| Compound | Space group | System | Method | Remark | Result |
|---|---|---|---|---|---|
| bare Au(111) | - | ordered monolayer of the thiol C8H18S (R-SH → RS* + ½ H2, R = octyl), 4.58 molecules per nm², 1 per cell | rev-vdW-DF2 | this kind of calculation missed its lab check; without the metal adatoms that real thiolates bind; such tilts were far too large; without the herringbone reconstruction | tilt angle of the tails relative to the surface normal 37 degrees |
| bare TiN(100) substrate compared with an amorphous Si3N4 substrate exposing 4.3 NH2 and 4.3 NH sites per nm² | - | initial uptake of hydridodimethylaluminium with no inhibitor, precursor at 10 Pa | transition-state theory on optB88-vdW//r²SCAN+rVV10 (no better than guessing on published processes) | r2SCAN+rVV10 missed its lab check on sticking probabilities; first steps on ideal surfaces, not a film's selectivity; one patch of a glass that a learned potential made; the limits are for a further step that takes 1 s or no time; the slab has a lower form; this approach missed its lab check on selectivity; uptake on Si3N4 may be too high; uptake on TiN(100) may be too high | lower limit of log10 of the uptake rate on TiN(100) over that on Si3N4 at 350 °C -2.6; upper limit of log10 of the uptake rate on TiN(100) over that on Si3N4 at 350 °C 0.0 |
| missing O atom with 2 H atoms added, near the boundary of amorphous Al2O3 on amorphous InGaZnO4 | - | 0.4 Å into the amorphous Al2O3 from interface 2 | HISS | one site in one model; includes a wider rearrangement of the stack; an unsure charge correction; a lower structure may be missing; the passivant doesn't stay bonded at the defect; not checked against measurements | defect passivation energy, H2 molecule reference, mid-gap Fermi level of amorphous InGaZnO4 (negative = energy released) -3.84 eV |
| a-Si3N4 with 4.3 NH2/nm² and 4.3 NH/nm² | - | SiH4 adsorbed, 1.16 nm² cell | HSE06-D3(BJ)//r²SCAN+rVV10 | not checked against measurements; one patch of a glass that a learned potential made; the slab has a lower form | E_ads of the molecule (negative = bound) -0.48 eV |
| HfZrO4 (hafnium zirconate) | P21, monoclinic | Cu_i defect, an ordered alloy | r2SCAN meta-GGA | - | copper Bader net charge at a total defect charge of +3 1.19 e; copper Bader net charge at a total defect charge of +2 1.03 e; copper Bader net charge at a total defect charge of +1 0.67 e; copper Bader net charge at a total defect charge of -1 -0.03 e |
| gas-phase dissociative ionization e⁻ + Rh(MeCp)(C2H4)2 → Rh(C2H4)2 + MeCp⁺ + 2 e⁻ | - | - | r²SCAN-D4//ωB97X-D3(BJ) | not checked against measurements; a ground state's spin is unsure | 0 K thermochemical threshold energy 11.25 eV |
| hydroxylated α-Al2O3(0001) surface (15.3 bridging OH nm⁻²) | - | reaction O-H* + Ir(acac)3 → O-Ir(acac)2* + Hacac (first ligand exchange), 1.37 nm² cell | r²SCAN+rVV10 | not checked against measurements; a structure isn't fully relaxed | adsorption energy before reaction (negative if bound) -0.99 eV; ΔE_rxn from the separated reactants to the separated products 1.95 eV; reaction energy for the lowest-energy site found, between separated reactants and separated products 0.87 eV; energy of reaction from isolated reactants to adsorbed products, before any product desorbs 0.32 eV |
| gas-phase reaction [Be(OEt)2]2 → 2 Be(OEt)2 | - | - | a collision-limit estimate on ωB97M(2)//PBE0-D3(BJ) | not checked against measurements | log10 of an upper bound on the high-pressure rate constant in s⁻¹ at 200 °C -5.1; log10 of an upper bound on the high-pressure rate constant in s⁻¹ at 300 °C -0.5; log10 of an upper bound on the high-pressure rate constant in s⁻¹ at 400 °C 2.6 |